r2SCAN+rVV10 predicts that FrAlPo2 (C2/c, no. 15) has a nearest-neighbour bond length d(Al–Po) of 2.73 Å and a nearest-neighbour bond length d(Fr–Po) of 4.06 Å.
r2SCAN+rVV10 gives CuI2Cl (P21/m, no. 11) a nearest-neighbour bond length d(Cu–Cl) of 2.30 Å and a nearest-neighbour bond length d(Cu–I) of 2.55 Å.
r2SCAN gives LaIr2Al10 (Cmcm, no. 63) a nearest-neighbour bond length d(Ir–Al) of 2.59 Å, an Al–Al nearest-neighbor distance of 2.64 Å and a nearest-neighbour bond length d(La–Al) of 3.19 Å.
r2SCAN predicts that Ba3In2Al (P21/c) has a nearest-neighbour bond length d(In–Al) of 2.77 Å and a nearest-neighbour bond length d(Ba–In) of 3.50 Å.
r2SCAN predicts that Zr5SnSb3 (P63/mcm, no. 193) has a nearest-neighbour bond length d(Zr–Sn) of 2.89 Å, a nearest-neighbour bond length d(Zr–Sb) of 2.92 Å and a Zr–Zr nearest-neighbor distance of 2.96 Å.
r2SCAN predicts that Ca4InSnN2 (Amm2, no. 38) has a nearest-neighbour bond length d(Ca–N) of 2.36 Å and a nearest-neighbour bond length d(In–Sn) of 2.97 Å.
r2SCAN gives LaPt4In6 (I-42m, no. 121) a nearest-neighbour bond length d(Pt–In) of 2.65 Å and a nearest-neighbour bond length d(La–Pt) of 3.25 Å.
r2SCAN predicts that Nb3Ru4Cu (I4/mmm, no. 139) has a nearest-neighbour bond length d(Nb–Ru) of 2.62 Å and a nearest-neighbour bond length d(Ru–Cu) of 2.70 Å.
r2SCAN predicts that Ta4CS5 (C2/m, no. 12) has a nearest-neighbour bond length d(Ta–C) of 2.10 Å and a nearest-neighbour bond length d(Ta–S) of 2.44 Å.
r2SCAN predicts that PtZnIn (P-62m, no. 189) has a nearest-neighbour bond length d(Pt–Zn) of 2.59 Å and a nearest-neighbour bond length d(Pt–In) of 2.77 Å.
r2SCAN predicts that La4Rh3 (R-3m) has a nearest-neighbour bond length d(La–Rh) of 3.05 Å.
r2SCAN gives RbWSbO6 (Ima2) a nearest-neighbour bond length d(W–O) of 1.78 Å, a nearest-neighbour bond length d(Sb–O) of 1.96 Å and a nearest-neighbour bond length d(Rb–O) of 2.97 Å.
r2SCAN gives BaCa4Mg (P4/mmm) a nearest-neighbour bond length d(Ca–Mg) of 3.44 Å, a Ca–Ca nearest-neighbor distance of 3.88 Å and a Ba–Ba nearest-neighbor distance of 4.02 Å.
r2SCAN+rVV10 predicts that CsCaErBr6 (P312, no. 149) has a nearest-neighbour bond length d(Er–Br) of 2.77 Å, a nearest-neighbour bond length d(Ca–Br) of 2.88 Å and a nearest-neighbour bond length d(Cs–Br) of 3.56 Å.
r2SCAN predicts that Sc(HPO4)(H2PO4)·H2O (P21/c, no. 14) has a nearest-neighbour bond length d(H–O) of 0.97 Å, a nearest-neighbour bond length d(P–O) of 1.50 Å and a nearest-neighbour bond length d(Sc–O) of 1.99 Å.
r2SCAN gives La3Mg4Ga4 (Immm, no. 71) a Ga–Ga nearest-neighbor distance of 2.68 Å, a nearest-neighbour bond length d(Mg–Ga) of 2.80 Å and a nearest-neighbour bond length d(La–Ga) of 3.27 Å.
r2SCAN predicts that FeCoPt (P63/mmc, no. 194) has a nearest-neighbour bond length d(Fe–Co) of 2.38 Å and a Pt–Pt nearest-neighbor distance of 2.61 Å.
r2SCAN gives Ti4Ni3Zn (R-3m, no. 166) a nearest-neighbour bond length d(Ti–Ni) of 2.50 Å and a nearest-neighbour bond length d(Ti–Zn) of 2.67 Å.
r2SCAN+rVV10 predicts that (C2H6OS)(CH2Cl2) (P-1, no. 2) has a nearest-neighbour bond length d(C–H) of 1.09 Å, a nearest-neighbour bond length d(O–S) of 1.51 Å and a nearest-neighbour bond length d(C–Cl) of 1.78 Å.
r2SCAN+rVV10 predicts that C14H12INTe (P-1) has a nearest-neighbour bond length d(C–H) of 1.08 Å, a nearest-neighbour bond length d(C–N) of 1.30 Å, a C–C nearest-neighbor distance of 1.38 Å, a nearest-neighbour bond length d(C–Te) of 2.09 Å and a nearest-neighbour bond length d(H–I) of 2.86 Å.
r2SCAN+rVV10 predicts that C12H22N2O3S (Pc, no. 7) has a nearest-neighbour bond length d(H–N) of 1.01 Å, a nearest-neighbour bond length d(C–H) of 1.08 Å, a nearest-neighbour bond length d(C–N) of 1.36 Å, a C–C nearest-neighbor distance of 1.38 Å and a nearest-neighbour bond length d(O–S) of 1.46 Å.
r2SCAN gives TiV3Mo4 (P4/mmm, no. 123) a nearest-neighbour bond length d(V–Mo) of 2.65 Å and a nearest-neighbour bond length d(Ti–Mo) of 2.68 Å.
r2SCAN gives YW2Si2 (I4/mmm, no. 139) a Si–Si nearest-neighbor distance of 2.39 Å, a nearest-neighbour bond length d(W–Si) of 2.54 Å and a nearest-neighbour bond length d(Y–Si) of 3.04 Å.
r2SCAN gives double perovskite LiLa2IrO6 a nearest-neighbour bond length d(Ir–O) of 1.93 Å, a nearest-neighbour bond length d(Li–O) of 2.07 Å and a nearest-neighbour bond length d(La–O) of 2.41 Å.
r2SCAN gives BaThF6 (P-1, no. 2) a nearest-neighbour bond length d(Th–F) of 2.27 Å and a nearest-neighbour bond length d(Ba–F) of 2.63 Å.
r2SCAN+rVV10 gives NaCeTeSe (R3m, no. 160) a nearest-neighbour bond length d(Ce–Se) of 2.99 Å, a nearest-neighbour bond length d(Na–Se) of 3.12 Å and a nearest-neighbour bond length d(Ce–Te) of 3.18 Å.
r2SCAN predicts that Na4Pu3HfS8 (R-3m, no. 166) has a nearest-neighbour bond length d(Hf–S) of 2.60 Å, a nearest-neighbour bond length d(Pu–S) of 2.79 Å and a nearest-neighbour bond length d(Na–S) of 2.88 Å.
r2SCAN+rVV10 gives La8As3PSe4 (R-3m) a nearest-neighbour bond length d(La–P) of 2.99 Å, a nearest-neighbour bond length d(La–As) of 3.02 Å and a nearest-neighbour bond length d(La–Se) of 3.09 Å.
r2SCAN+rVV10 gives K2AgSrCl5 (Cmc21, no. 36) a nearest-neighbour bond length d(Ag–Cl) of 2.49 Å, a nearest-neighbour bond length d(Sr–Cl) of 2.85 Å and a nearest-neighbour bond length d(K–Cl) of 3.10 Å.
r2SCAN gives Th4AmO10 (I4/mmm, no. 139) a nearest-neighbour bond length d(Am–O) of 2.38 Å and a nearest-neighbour bond length d(Th–O) of 2.41 Å.
r2SCAN gives Cs2AgZn(SCN)5 (Pmn21, no. 31) a nearest-neighbour bond length d(C–N) of 1.17 Å, a nearest-neighbour bond length d(C–S) of 1.61 Å, a nearest-neighbour bond length d(Zn–N) of 1.94 Å, a nearest-neighbour bond length d(Ag–S) of 2.57 Å and a nearest-neighbour bond length d(Cs–N) of 3.06 Å.
r2SCAN+U predicts that Ba2MnTaO6 (C2/c, no. 15) has a nearest-neighbour bond length d(Ta–O) of 1.92 Å, a nearest-neighbour bond length d(Mn–O) of 1.97 Å and a nearest-neighbour bond length d(Ba–O) of 2.77 Å.